## WMoSi4 (space group C2/m), +2% biaxial strain in the (001) plane, other dimensions held
PBEsol results
mean distance to the nearest neighbour: 2.619 Å
shortest distance from W to its first shell of neighbours: 2.625 Å
longest distance from W to its first shell of neighbours: 2.667 Å